{"formula": "trigonal Sc2Ge2Te5", "sg": "P3m1", "case": "P3m1 order with 14% unlike pairs", "xc": "PET-MAD-S 1.6 (machine-learned potential)", "remark": "doubtful: it includes the strain energy of another functional's geometry", "energy relative to the P-3m1 order [meV/atom]": -5.961}
{"formula": "hexagonal GaP", "sg": "P-6m2", "xc": "DFT-PBE", "density of states within about 0.2 eV of the Fermi level [states/eV per atom]": 0.369, "mean Fermi velocity [10⁵ m/s]": 10.61, "energy relative to the wurtzite structure [meV/atom]": 531.4}
{"formula": "monoclinic Co3PdSiGe", "sg": "Pm", "xc": "SevenNet-0 (machine-learned potential)", "lowest optical phonon at the zone centre (negative if imaginary) [cm⁻¹]": 73.50}
{"formula": "tetragonal CaPbZrHfO6", "sg": "I-4", "xc": "DFT-PBEsol", "hole mass (harmonic mean over directions) [m_e]": 1.220}